Calculated properties

When CH3OH* → CH3* + OH* on the Mo(110) surface with 2.3 (Cp) nm⁻² preadsorbed (in-plane cell area 1.75 nm²) is calculated with harmonic transition-state theory on rev-vdW-DF2 (remark: this method missed its lab check on clean surfaces' barriers; any barrier to entering the layer is left out), the log10 of the reactive sticking coefficient at 300 °C, neglecting site blocking by the layer is -4.2.